| formula | case | theory | remark | result |
|---|---|---|---|---|
| amorphous In₂O₃ | O vacancy (charge +2) | r2SCAN | not checked against measurements; a learned potential made the glass; with the core hole its sign may differ; some sites aren't minima in HSE06; some sites include a lasting rearrangement of the glass | scatter (1σ) of the initial-state O 1s binding-energy shift (among 29 sites, each averaged over the O within 4 Å of the defect, relative to the same atoms without it) 0.09 eV |
| amorphous In-Ga-Zn oxide (In:Ga:Zn = 1:1:2) | interstitial H (charge -1; with two electrons trapped on metals) | r2SCAN | not checked against measurements; a learned potential made the glass; with the core hole its sign may differ; most sites may ionize in a larger cell; some sites aren't minima in HSE06; most sites include a lasting rearrangement of the glass; most sites are probably less stable than at charge +1 | scatter (1σ) of the initial-state O 1s binding-energy shift (among 33 sites, each averaged over the O other than a hydroxyl's within 4 Å of the defect, relative to the same atoms without it) 0.12 eV |
| a-InGaZnO₄ (cooling rate 3 K/ps) | O vacancy holding one H (charge +1) | r2SCAN | not checked against measurements; a learned potential made the glass; with the core hole its sign may differ; some sites include a lasting rearrangement of the glass | scatter (1σ) of the initial-state O 1s binding-energy shift (among 24 sites, each averaged over the O within 4 Å of the defect, relative to the same atoms without it) 0.09 eV |
| amorphous InGaZnO_x (In/Ga/Zn molar ratio 3/1/2) | O vacancy (charge +2) | r2SCAN | not checked against measurements; a learned potential made the glass; with the core hole its sign may differ; some sites aren't minima in HSE06; some sites include a lasting rearrangement of the glass | scatter (1σ) of the initial-state O 1s binding-energy shift (among 29 sites, each averaged over the O within 4 Å of the defect, relative to the same atoms without it) 0.13 eV |